PBE+U predicts that GeCr4O7 (space group P63, #173) has an energy of formation of -2.05 eV/atom.